First-principles data

G0W0@r2SCAN run on orthorhombic AlOF [Pmmn, orthorhombic] finished: calculated least direct gap by G0W0 with spin-orbit coupling = 9.71 eV, calculated excess of the least direct gap over the band gap by G0W0 with spin-orbit coupling = 0.00 eV
G0W0@r2SCAN (with r2SCAN's spin-orbit coupling added) run on orthorhombic Cd4OS3 [Pmn21, orthorhombic] finished: calculated least direct gap by G0W0 with spin-orbit coupling = 1.94 eV, calculated excess of the least direct gap over the band gap by G0W0 with spin-orbit coupling = 0.00 eV
G0W0@r2SCAN (with r2SCAN's spin-orbit coupling added) run on rhombohedral CaCd(CO3)2 [R-3, rhombohedral] finished: calculated least direct gap by G0W0 with spin-orbit coupling = 7.58 eV, calculated excess of the least direct gap over the band gap by G0W0 with spin-orbit coupling = 0.88 eV
G0W0@r2SCAN run on orthorhombic KCaAl2F9 [C2221, orthorhombic] finished: calculated least direct gap by G0W0 with spin-orbit coupling = 12.59 eV, calculated excess of the least direct gap over the band gap by G0W0 with spin-orbit coupling = 0.00 eV
G0W0@r2SCAN (with r2SCAN's spin-orbit coupling added) run on orthorhombic BaZnS2 [Pnma, orthorhombic] finished: calculated least direct gap by G0W0 with spin-orbit coupling = 3.43 eV, calculated excess of the least direct gap over the band gap by G0W0 with spin-orbit coupling = 0.00 eV
G0W0@r2SCAN (with r2SCAN's spin-orbit coupling added) run on orthorhombic Mg2ZnO3 [Immm, orthorhombic] finished: calculated least direct gap by G0W0 with spin-orbit coupling = 6.36 eV, calculated excess of the least direct gap over the band gap by G0W0 with spin-orbit coupling = 0.72 eV
G0W0@r2SCAN (with r2SCAN's spin-orbit coupling added) run on cubic ordered ZnSe0.25S0.75 [P-43m, cubic] finished: calculated least direct gap by G0W0 with spin-orbit coupling = 3.30 eV, calculated excess of the least direct gap over the band gap by G0W0 with spin-orbit coupling = 0.00 eV